Simulation summary

| Compound | Space group | Case | Theory | Remark | Result | experimental value |
|---|---|---|---|---|---|---|
| BaSrSe2O8 | R-3, #148 | - | DFT (LDA) | - | theoretical widest gap near the Fermi level 4.032 eV; theoretical gap between filled and empty levels 4.032 eV | - |
| Zr2N2O | Immm, #71 | +3% biaxial strain in the (100) plane, indexed on the ordered cell | evGW0@r²SCAN | - | theoretical widest gap near the Fermi level 3.127 eV; theoretical gap between filled and empty levels 3.127 eV | - |
| Ca2Ga2O5 | Ima2, #46 | - | DFT (LDA) | - | theoretical widest gap near the Fermi level 2.322 eV; theoretical gap between filled and empty levels 2.322 eV | - |
| BeCu2SnTe4 | I-4, #82 | - | evGW0@r²SCAN | - | theoretical widest gap near the Fermi level 0.478 eV; theoretical gap between filled and empty levels 0.478 eV | - |
| Cs2Mn3Se4 | Ibam, #72 | - | hybrid DFT (HSE06) | not the ground state | theoretical widest gap near the Fermi level 2.457 eV; theoretical gap between filled and empty levels 2.457 eV; largest spin moment on one atom 4.591 μB | - |
| GaAlSb2 | P-4m2, #115 | Hg_Ga center (site 1 of 2), 1-in-6 replacement | DFT (LDA) | - | theoretical widest gap near the Fermi level 0.511 eV; theoretical gap between filled and empty levels 0.000 eV | - |
| MnNiF6 | R-3, #148 | Mg_Mn center, 1-in-4 replacement | PBE0 | doubtful: the run may have ended in a false, metastable or unconverged electronic or spin state | theoretical widest gap near the Fermi level 1.700 eV; theoretical gap between filled and empty levels 0.000 eV; net spin moment of the cell 15 μB; largest spin moment on one atom 2.968 μB | - |
| Si5Ge4Sn | C2 | Sb substituting for Sn, 16.7% Sb | DFT-PBEsol | doubtful: the k-mesh, or the interpolation on it, may be too coarse | theoretical widest gap near the Fermi level 0.249 eV | - |
| scandium(III) telluride (Sc2Te3) | P-1, #2 | S_Te center (site 1 of 6), 1-in-24 replacement | hybrid DFT (HSE06) | - | theoretical widest gap near the Fermi level 0.796 eV; theoretical gap between filled and empty levels 0.796 eV | - |
| Mg2Al2Se3Te2 | P-3m1 | neutral Se vacancy (6-fold site), 36-atom cell | PBE0 | - | theoretical widest gap near the Fermi level 1.432 eV; theoretical gap between filled and empty levels 0.839 eV | - |
| CsTaI6 | C2/c | - | DFT-PBEsol | - | theoretical widest gap near the Fermi level 0.849 eV; theoretical gap between filled and empty levels 0.849 eV | - |
| GaAlS3 | Pnma, #62 | neutral Li_i center, 40-atom supercell | hybrid DFT (HSE06) | - | theoretical widest gap near the Fermi level 3.795 eV; theoretical gap between filled and empty levels 0.000 eV | - |
| Mo3Se4 | R-3 | - | CAM-B3LYP | doubtful | theoretical widest gap near the Fermi level 2.373 eV | band gap 0 eV (Chevrel phase, a metal, no gap) |
| monoclinic aluminum niobate | - | P_O center (site 1 of 4), 1-in-32 replacement | DSH | - | theoretical widest gap near the Fermi level 3.069 eV; theoretical gap between filled and empty levels 3.069 eV; net spin moment of the cell 1 μB; largest spin moment on one atom 0.360 μB | - |
| Li2CuAsS4 | I-42m, #121 | - | DFT (LDA) | - | theoretical widest gap near the Fermi level 0.937 eV; theoretical gap between filled and empty levels 0.937 eV | - |
| Ti2Si3C5 | Imm2, #44 | neutral Vac_C center (next to 1 Si and 3 Ti), 50-atom supercell | DFT (r2SCAN) | - | theoretical widest gap near the Fermi level 0.873 eV; theoretical gap between filled and empty levels 0.000 eV | - |